Calculated properties

LAK run on Pb3ZrTi2O9 (space group Cm, monoclinic) (remark: doubtful) finished: electron effective mass = 0.99 m_0
PBEsol run on ScBiO3 (space group P-3m1) finished: electron effective mass = 0.58 m_0
r2SCAN run on 15R-silicon carbide, -0.8% uniaxial deformation along [1-100] finished: electron effective mass = 0.35 m_0; vs expt.: unstrained SiC (15R, R3m): electron mass 1 m_e
PBEsol run on BaMn2F6 (space group P-31m, trigonal) finished: electron effective mass = 0.53 m_0